Simulation summary

Compound & System & Method & Remark & Result \\
\hline
reaction Al(hfac)(CH3)2* → Al(hfac)(CH3)* + CH3* on Al-terminated θ-CuAl2(001) & hfac: hexafluoroacetylacetonate & optB88-vdW//rev-vdW-DF2 & this method puts whole depositions too far uphill & ΔE of reaction with adsorbates at infinite separation -0.30 eV \\
Al(CH3CH(CH3)O)Cl adsorbed on Al-terminated γ-TiAl(110) & - & rev-vdW-DF2 & - & shortest Al-Ti distance (adsorbate Al, surface Ti) 2.62 Å; nearest-neighbor distance from adsorbate Al to surface Al 2.75 Å; shortest O-Al distance (adsorbate O, surface Al) 1.91 Å; d(C–C) in the adsorbate 1.52 Å; d_Al–O of the adsorbed species 1.85 Å; d_C–O of the adsorbed species 1.47 Å \\
MeSO3H adsorbed on amorphous Si2N2O with 1.7 NH2, 3.4 OH and 3.4 NH per nm² & coverage 0.85 per nm², reacted: split into CH3SO3 (unbound) and H (on N), 1 O-H bond opened & rev-vdW-DF2//r2SCAN+rVV10 & not checked against measurements; one small patch, and a learned potential made the glass; the surface is metastable, as it has a lower form; other products may be lower & reactive chemisorption energy, gas-phase reference (negative = exothermic) -1.40 eV \\
AlH(CH$_3$)Cl(a) → AlHCl(a) + CH$_3$(a) at the Al-terminated Al$_3$Ti(110) surface & - & r2SCAN+rVV10//rev-vdW-DF2 & the same calculation in rev-vdW-DF2 missed its lab check; the saddle is mainly another motion than the bond's breaking & energy barrier for the surface reaction from the adsorbed initial state 0.64 eV; E$_{TS}$ relative to the gas-phase reactant -1.33 eV \\